Simulation summary

Task: estimate the r2SCAN result for LaRuSn (Pnma).
Answer: calculated band gap with spin-orbit coupling 0.00 eV

Task: estimate the r2SCAN result for LaAu4Ge2 (Cmmm).
Answer: quadrupole coupling size (Ge) 29.1 MHz and highest NQR line (Ge) 4.85 MHz